According to PBE+D3, an ultrathin sheet of CdI2-type magnesium dibromide (1-layer slab) has a cleavage energy of 0.26 J/m^2.
According to GGA-PBE, InAl₂N₃ (P3m1) has a lattice parameter a of 3.254 Å, a lattice parameter c of 8.083 Å, a D_calc of 4.721 g/cm³, a mean NN distance of 1.935 Å and a minimum atomic pair distance r_min of 1.870 Å.
According to MACE-MPA-0 (machine-learned potential), AgFeAs (P4/nmm) has an E_f of -0.02 eV per atom.
At the PBEsol+D3 level, an ultrathin sheet of MgPb₃I₈ (P2/m) (1-layer slab) shows a computed E_gap of 2.75 eV.
At the r²SCAN level, ordered Ge₀.₇₅Si₀.₂₅(112̄0) (R3m) (7.9 Å thick hydrogen-passivated film) shows an E_vac − E_CBM of 3.20 eV.
At the r2SCAN+D4 level, MgAg₂La(110) (Fm3̄m) (7.6 Å thin film) shows a DOS within ~0.2 eV of E_F of 0.639 states/eV per atom.
At the HSE06+D3(BJ) level, ordered Sn₀.₅Ge₀.₅N (Ima2) shows a computed E_gap of 1.12 eV.
According to GGA-PBEsol, a (110) film of HgMgS2 (about 11 Å thick ({100} on the underlying cubic axes)) has a lattice parameter a of 5.353 Å, a lattice parameter b of 5.356 Å, a mean NN distance of 2.614 Å and a thickness t measured between outermost atomic centres of 8.428 Å.
At the GGA-PBE level, the (11-20) surface of NiCu3 (R-3m) (3.7 Å film) shows a DOS within ~0.2 eV of E_F of 0.605 states/eV per atom, a spin polarisation in the vicinity of the Fermi level of -38.45 % and a highest spin magnetic moment among all atomic sites of 0.633 Bohr magnetons.
At the PET-OMat-S (machine-learned potential) level, neutral Au on the Zr site (AuZr) in A15 Zr₃Au (32-atom simulation cell, Zr-rich chemical potentials) shows a ΔE_f of 1.24 eV.
According to r²SCAN, a neutral Zn vacancy defect (VZn) (site 5 of 5) in ordered Mg₀.₃₇₅Zn₀.₆₂₅S (Pm) (pure-element reservoirs, 32-atom supercell) has a ΔE_f of 4.62 eV.
At the GGA-PBEsol level, the (001) surface of HfPdSi (Pnma) (11.3 Å film) shows a work function of 3.93 eV.